Calculated properties

| formula | symmetry | system | theory | result |
|---|---|---|---|---|
| Ca$_{3}$Ti$_{2}$O$_{7}$ (calcium titanium oxide) | Cmc2$_{1}$ | O self-interstitial | r²SCAN with HSE06 band edges | ZPL (h⁺ capture at q = -2) 2.44 eV; relaxation energy for hole capture in charge state -2 1.18 eV; avg. phonon energy (h⁺ capture at q = -2) 48 meV; S (Huang–Rhys, lower bound) for h⁺ capture at q = -2 24.7; ΔE$_{b}$ (classical, nonradiative hole capture, q = -2) 0.34 eV; peak emission energy E$_{em}$ for hole capture at charge -2 (if radiative) 1.26 eV |
| Y$_{2}$AlGe$_{3}$ (yttrium aluminum germanide) | Pnma | neutral Al vacancy, under aluminum-rich conditions | DFT (r2SCAN) | formation energy 0.6 eV |